Simulation summary

compound	space group	case	theory	remark	result
gallium mononitride	-	vacancy–cadmium defect pair ($\mathrm{Vac_{Ga}}$–$\mathrm{Cd_{Ga}}$), total magnetic moment 1 μB for q = +1 and 0 μB for q = 0	hybrid DFT (HSE06)	the same atoms are lower as another defect; from an extrapolated curve; such barriers missed their lab check, and real ones can be far lower	classical thermal barrier for hole capture from the 1D configuration-coordinate model, starting charge state 0 0.22 eV
rutile titanium(IV) oxide	P4$_2$/mnm	titanium vacancy defect ($\mathrm{Vac_{Ti}}$), total magnetic moment 2 μB for q = 0 and 1 μB for q = -1	DD-r2SCAN	one charge is never the lowest (negative U); one vibration describes it poorly; depends on the cell's size; from an extrapolated curve; such barriers missed their lab check, and real ones can be far lower	classical barrier to electron trapping by the defect in charge state 0, from configuration-coordinate curves 0.05 eV; Marcus-theory energy barrier to electron capture, initial charge 0 0.03 eV